[r2SCAN+rVV10] freestanding (-101)-oriented monoclinic Hf₀.₅Zr₀.₅O₂ (P21/c) thin film with a thickness of 8 cation layers, cations ordered in alternating Hf and Zr planes, 1 H₂O per surface, in-plane cell area 35 Å² (remark: not checked against measurements; sensitive to the arrangement of H; the k-mesh can miss a band edge): Eea relative to the bulk conduction-band edge (mean of both sides) = 2.70 eV
[one-shot HSE06 on r2SCAN+rVV10 orbitals and geometries] freestanding (-101)-oriented monoclinic HfO₂ (P21/c) thin film with a thickness of 8 cation layers, with 3 adsorbed NH₃ per face in a 35 Å² surface unit cell (remark: not checked against measurements; the lowest empty level may be a vacuum state; some molecules are loosely bound and turn easily; sensitive to the arrangement of H; the k-mesh can miss a band edge): E_vac − E_CBM at the surface with the higher vacuum level = 1.14 eV, electron affinity χ at the face with the lower vacuum level = 0.62 eV, theoretical band gap Eg (counting any surface states) = 4.30 eV